We ran r²SCAN+rVV10//rev-vdW-DF2 on C₂H₅* dissociation to C₂H₄* + H* at the (110) surface of molybdenum (remark: not checked against measurements) and found that its reaction energy with each species adsorbed separately is -0.61 eV.
We ran r²SCAN+rVV10//rev-vdW-DF2 on the reaction SiHOH* → OH* + SiH* on Ru(10-11) (remark: not checked against measurements) and found that its reaction energy with each species adsorbed separately is -0.15 eV.